First-principles data

## cubic PaW2 in #227
r²SCAN results
average volume per atom: 19.6 Å³ per atom

## orthorhombic Co3Ga2Ge in #51
r²SCAN results
G: 58 GPa
Young's modulus of elasticity: 158 GPa

## orthorhombic Ca5Al2Si2N8 in #60
HSE06 results
computed smallest valence-to-conduction band separation at the same k-point: 4.01 eV

## monoclinic Ga3AsS3 in #8
r2SCAN+rVV10 results
formation enthalpy: -0.69 eV per atom

## cubic Ca3CdSe4 in #221
HSE06 results
computed smallest valence-to-conduction band separation at the same k-point: 0.62 eV
computed energy gap including spin-orbit interaction: 0.41 eV

## MgThN2 in R-3m
r2SCAN+rVV10 results
formation enthalpy: -1.38 eV per atom

## monoclinic Ti10N13 in #12
r²SCAN results
G: 139 GPa
Young's modulus of elasticity: 345 GPa

## In3Ga2As5 in R3m, (11-23) surface
r2SCAN+rVV10 results
remark: may be polar
specific surface energy: 0.84 J m⁻²